Task: estimate the GGA-PBE result for C5Si7 [P3m1] (+3.6% shear strain between [1-100] and [0001]).
Answer: density of electronic states g(E) within roughly 0.4 eV on either side of the Fermi level 0.168 states/eV per atom, E(ε) − E(0) 4.636 meV atom⁻¹ and shear stress τ 3.399 GPa